Simulation summary

Formula, Space group, System, Functional, Remark, Result
hexagonal molybdenum phosphide, -, -, DFT (PBE), -, density of states N(E) averaged over approximately EF ± 0.2 eV 0.376 states/eV per atom; mean magnitude of the group velocity on the Fermi surface 6.399 10⁵ m/s
HfZrN2, P4/mmm, "(110) surface, 6.8 Å film", DFT (PBE), -, density of states N(E) averaged over approximately EF ± 0.2 eV 0.377 states/eV per atom
PtNiSi2, Pmn21, "(100) surface, 7.0 Å film", DFT (r2SCAN), -, density of states N(E) averaged over approximately EF ± 0.2 eV 0.405 states/eV per atom
RuIr₂NiAl₄, R3̄m, "(101̄0)-oriented surface, 6.0 Å thick", DFT (PBEsol), -, density of states N(E) averaged over approximately EF ± 0.2 eV 0.465 states/eV per atom
Co₃Ga, P6₃/mmc, -, WC, -, density of states N(E) averaged over approximately EF ± 0.2 eV 1.287 states/eV per atom; electron spin polarization in an energy window around EF -77.27 %; highest spin magnetic moment among all atomic sites 1.314 μB
FeCu, P4/mmm, "(110) surface, 7.0 Å film", LDA (VWN), -, density of states N(E) averaged over approximately EF ± 0.2 eV 0.929 states/eV per atom; electron spin polarization in an energy window around EF -55.57 %; highest spin magnetic moment among all atomic sites 2.729 μB
Zr₂Ni, I4/mcm, "(101)-oriented surface, 6.0 Å thick", DFT (PBEsol), -, density of states N(E) averaged over approximately EF ± 0.2 eV 1.204 states/eV per atom
SrSnP, P4/nmm, "(100)-oriented surface, 4.3 Å thick", DFT (r2SCAN), -, density of states N(E) averaged over approximately EF ± 0.2 eV 0.314 states/eV per atom
Co₂CdSi, P4/mmm, "(110)-oriented surface, 5.9 Å thick", DFT (PBEsol), -, density of states N(E) averaged over approximately EF ± 0.2 eV 1.226 states/eV per atom
PtPdSi₂, P2₁/m, "(010)-oriented surface, 5.3 Å thick", DFT-LDA, -, density of states N(E) averaged over approximately EF ± 0.2 eV 0.383 states/eV per atom
Ca₂Au₂Pb, P4/mbm, "(100)-oriented surface, 7.9 Å thick", DFT-LDA, doubtful, density of states N(E) averaged over approximately EF ± 0.2 eV 0.596 states/eV per atom
Y2Ni2Al, Immm, -, WC, -, density of states N(E) averaged over approximately EF ± 0.2 eV 0.737 states/eV per atom
bcc indium, -, "(110)-oriented surface, 5.4 Å thick", DFT (PBE), -, density of states N(E) averaged over approximately EF ± 0.2 eV 0.651 states/eV per atom
Nb₂CN, P6̄m2, "(112̄0)-oriented surface, 8.9 Å thick", optB88-vdW, -, density of states N(E) averaged over approximately EF ± 0.2 eV 0.647 states/eV per atom
AgSiF₆, P1̄, "two-dimensional (2D) nanosheet, layer count 2", PBE+D3, -, density of states N(E) averaged over approximately EF ± 0.2 eV 0.660 states/eV per atom
CoNi₃B₂, Fmm2, -, DFT (PBEsol), -, density of states N(E) averaged over approximately EF ± 0.2 eV 0.726 states/eV per atom; electron spin polarization in an energy window around EF -14.90 %; highest spin magnetic moment among all atomic sites 0.538 μB